PBEsol predicts that a Te dopant on a Br site in BeCu2Br4 in I-42m (substitution level 1/20) has a net spin moment of the cell of 1 μB and a largest spin moment on one atom of 0.197 μB.
SevenNet-l3i5 (machine-learned potential) gives Nb5Mo4Ru in P4/mmm a volume of 16.9 Å³ per atom.
r2SCAN predicts that Ir3Pt in I4/mmm has a lattice constant a of 3.861 Å, a lattice constant c of 7.754 Å, a density of 22.17 g/cm³, a mean distance to the nearest neighbour of 2.730 Å and a shortest distance between two atoms of 2.730 Å.
r2SCAN predicts that the (100) surface of TaPd3 in Pmmn (9.1 Å film) has a work function of 4.80 eV.
LDA predicts that MgTa4Rh5 in P4/mmm has a density of states within about 0.2 eV of the Fermi level of 0.806 states/eV per atom.
r2SCAN predicts that the (010) surface of Sc2AgGa2 in C2/m (6.3 Å film) has a mean distance to the nearest neighbour of 2.656 Å, a distance between the film's outermost nuclei of 4.803 Å and a shortest distance between two atoms of 2.508 Å.
r2SCAN+SOC gives the (11-20) facet of NaZrS2 in R-3m (7.2-Å-thick slab) a work function of 3.51 eV.
PBEsol predicts that the (100) facet of ErCo2Si2 in I4/mmm (3.8-Å-thick slab) has a density of states within about 0.2 eV of the Fermi level of 2.142 states/eV per atom, a spin polarisation near the Fermi level of -62.28 % and a largest spin moment on one atom of 2.478 μB.
rev-vdW-DF2 predicts that the (110) facet of Sn2GeSi in I-42d (d_slab = 6.4 Å, hydrogen termination) has an electron affinity of 3.58 eV.
PBEsol predicts that the neutral H interstitial in Tl3OAt in P63/mmc (30-site supercell, all Δμ = 0 relative to the elemental phases) has a defect formation energy of 1.82 eV.
SevenNet-l3i5 (machine-learned potential) gives the (11-20) surface of CsAcS2 in R-3m (8.9 Å film) a surface energy of 0.46 J/m².
TASK gives a P dopant on an O site (site 2 of 8) in ivsite (Na3HS2O8) (substitution level 1/32) a net spin moment of the cell of 1.001 μB and a largest spin moment on one atom of 0.440 μB.
PBEsol predicts that AgCuF3 in Pnma has a lowest optical phonon at the zone centre (negative if imaginary) of 48.12 cm⁻¹.
HSE06 gives a neutral vacancy on the Ni sublattice (4-fold site) in Pt2Ni3B2 in C2/m (35-atom supercell) a density of states within about 0.4 eV of the Fermi level of 0.333 states/eV per atom.
r2SCAN predicts that a neutral vacancy on the Sc sublattice (7-fold site) in Sc2SiS in Cmcm (32-atom supercell) has a mean outward shift of the defect site's first shell of neighbours of -0.054 Å and a largest shift of a host atom of 0.075 Å.
PBEsol gives the (001) facet of Pd2Au2Al in I4/mmm (9.0-Å-thick slab) a calculated band gap of 0.00 eV.